β-ZrF4(100) bearing one additional ZrF4 unit, reaction ZrI2* + F* + HI(g) → ZrI3* + HF(g) at the added Zr atom (originally bonded to 6 F), 1.54 nm² supercell; r2SCAN+rVV10 (remark: not checked against measurements); reaction energy for uptake of the ligand 0.41 eV
fluorinated monoclinic ZrO2(-111) surface at a F coverage of 18.0 nm⁻², reaction Zr(tfac)3* + F* + Htfac(g) → Zr(tfac)4* + HF(g) (tfac = trifluoroacetylacetonate) at a top Zr atom (originally bonded to 6 F; already out on the surface, 6.4 Å from its lattice site), rebuilt surface structure, A_cell = 1.33 nm²; r2SCAN+rVV10 (remark: not checked against measurements; a state may be metastable; crowded by its periodic images; includes a rearrangement of the surface; the surface has many rebuilt forms, and lower ones may exist; the surface is metastable, as it has a lower form); reaction energy for uptake of the ligand 0.33 eV
GaF3 (01-12) facet at its site of sixfold coordination, reaction GaBr* + F* + HBr(g) → GaBr2* + HF(g) at a top Ga atom (originally bonded to 6 F), 2.01 nm² supercell; ωB97M-V//r2SCAN+rVV10 (remark: not checked against measurements; a state may be metastable); reaction energy for uptake of the ligand 0.02 eV
ScF3(100) at its sixfold site, reaction Sc(NMe2)2* + F* + HNMe2(g) → Sc(NMe2)3* + HF(g) at a top Sc atom (originally bonded to 6 F), 1.62 nm² cell; HSE06-D3(BJ)//r2SCAN+rVV10 (remark: not checked against measurements; a state may be metastable); reaction energy for uptake of the ligand 2.17 eV
α-AlF3(01-12), six-coordinated site, reaction AlBr* + F* + HBr(g) → AlBr2* + HF(g) at a top Al atom (originally bonded to 6 F), 1.92 nm² supercell; RPBE//r2SCAN+rVV10 (remark: not checked against measurements; a state may be metastable); reaction energy for uptake of the ligand 1.23 eV
bare β-Ga2O3(010), reaction Ga(dmae)2* + Hdmae(g) → Ga(dmae)3* + H* (on O) (dmae = 2-dimethylaminoethoxide) at a top Ga atom (originally bonded to 3 O), 1.37 nm² cell; rev-vdW-DF2//r2SCAN+rVV10 (remark: not checked against measurements; a state may be metastable; crowded by its periodic images; the surface is metastable, as it has a lower form); reaction energy for uptake of the ligand -1.15 eV
CdF2(111), reaction Cd* + F* + H2(g) → CdH* + HF(g) at a top Cd atom (originally bonded to 7 F), 1.50 nm² cell; RPBE//r2SCAN+rVV10 (remark: not checked against measurements; a state may be metastable); reaction energy for uptake of the ligand 1.10 eV
fluorine-passivated α-Al2O3(0001) with 10.2 fluorine atoms per nm², reaction Al(NH2)2* + F* + NH3(g) → Al(NH2)3* + HF(g) at a top Al atom (originally bonded to 3 F and 3 O), rebuilt surface structure, A_cell = 1.37 nm²; r2SCAN+rVV10 (remark: not checked against measurements; the surface has many rebuilt forms, and lower ones may exist); reaction energy for uptake of the ligand 0.92 eV
clean Y2O3(111), bixbyite (D5_3) structure, reaction YCl3(NH3)* + NH3(g) → YCl3(NH3)2* at a top Y atom (originally bonded to 5 O), 1.94 nm² supercell; rev-vdW-DF2//r2SCAN+rVV10 (remark: not checked against measurements; a state may be metastable); reaction energy for uptake of the ligand -0.38 eV